Simulation summary

* orthorhombic gold(I) sulfate [Fddd], nanosheet, 1L nanosheet: PBE+D3(BJ) cleavage energy 0.31 J/m²
* monoclinic BiSbSeTe₂ [C2/m], nanosheet, thickness of 2 layers: PBE+D3(BJ) cleavage energy 0.44 J/m²
* trigonal WSeTe [P3̄m1], nanosheet, thickness of 2 layers: r2SCAN+D3(BJ) cleavage energy 0.49 J/m²
* Janus SnSSe [P3m1], sheet, 3 layers: PBE+D3(BJ) cleavage energy 0.36 J/m²
* V2CO2 [I-4m2], sheet, 2 layers: PBE+D3(BJ) cleavage energy 0.46 J/m²
* InGaSSe [P63mc], sheet, 2 layers: MACE-MPA-0+D3(BJ) (machine-learned potential) cleavage energy 0.32 J/m²
* 3R-WS2 [R3m], sheet, 1 layer: optB88-vdW cleavage energy 0.43 J/m²
* graphite (carbon) [P6₃/mmc], nanosheet, thickness of 2 layers: LDA cleavage energy 0.15 J/m²
* tetragonal SnPbO₂ [P4/nmm], nanosheet, 1L nanosheet: rev-vdW-DF2 cleavage energy 0.34 J/m²
* tetragonal CrWO₆ [P4/n], nanosheet, 1L nanosheet: LDA cleavage energy 0.62 J/m²
* BiSbSe2Te [R3m], sheet, 2 layers: PET-OMat-S+D3(BJ) (machine-learned potential) cleavage energy 0.38 J/m²
* trigonal platinum disulfide [P3̄m1], nanosheet, 1L nanosheet: PW91 (remark: doubtful: it includes the strain energy of another functional's geometry) cleavage energy -0.18 J/m²
* orthorhombic Al₂ZnP₂I₂ [Fmm2], nanosheet, 1L nanosheet: PBE+D3(BJ) cleavage energy 0.33 J/m²
* InGaSe2 [R3m], sheet, 2 layers: PBE+D3(BJ) cleavage energy 0.32 J/m²
* CrSiTe3 [R-3], sheet, 1 layer: PBE+D3(BJ) cleavage energy 0.43 J/m²
* WSeS [C2/m], sheet, 2 layers: PBE+D3(BJ) cleavage energy 0.57 J/m²
* trigonal MoSeTe [P3̄m1], nanosheet, 1L nanosheet: LDA cleavage energy 0.23 J/m²
* In2TeSe [R3m], sheet, 2 layers: PET-OMAD-S+D3(BJ) (machine-learned potential) cleavage energy 0.51 J/m²
* tetragonal cadmium chloride [P4̄m2], nanosheet, thickness of 3 layers: r2SCAN+rVV10 (remark: doubtful: the cell may not be fully relaxed) cleavage energy 0.23 J/m²
* tetragonal SnGeS₄ [I4₁/a], nanosheet, 1L nanosheet: PBE+D3(BJ) cleavage energy 0.31 J/m²
* rhombohedral ScBiSTe₂ [R3m], nanosheet, 1L nanosheet: PET-OMat-S+D3(BJ) (machine-learned potential) cleavage energy 0.59 J/m²
* gamma-InSe [R3m], sheet, 3 layers: PBE+D3(BJ) cleavage energy 0.31 J/m²
* YCl [R-3m], sheet, 3 layers: LDA cleavage energy 0.19 J/m²
* rhombohedral GaTlTeS [R3m], nanosheet, thickness of 2 layers: PBEsol+D3(BJ)-ATM cleavage energy 0.50 J/m²
* GaS [R-3m], sheet, 3 layers: SevenNet-l3i5+D3(BJ) (machine-learned potential) cleavage energy 0.31 J/m²
* monoclinic Sn₂S₃Se [Cm], nanosheet, thickness of 4 layers: r2SCAN+D3(BJ)-ATM cleavage energy 0.23 J/m²
* rhombohedral BiSnSbTe₄ [R3m], nanosheet, 1L nanosheet: LDA cleavage energy 0.30 J/m²
* NbWO4 [Cm], sheet, 1 layer: PBE+D3(BJ) cleavage energy 0.47 J/m²
* orthorhombic lanthanum tritelluride [Cmcm], nanosheet, 1L nanosheet: PBE+D3(BJ) (remark: doubtful) cleavage energy 0.52 J/m²
* 1T-HfS2 [P-3m1], sheet, 2 layers: optB86b-vdW cleavage energy 0.38 J/m²
* Sb2S3 [R-3m], sheet, 2 layers: r2SCAN+D4 cleavage energy 0.25 J/m²
* trigonal Ge₂Sb₂Se₅ [P3̄m1], nanosheet, 1L nanosheet: rev-vdW-DF2 cleavage energy 0.32 J/m²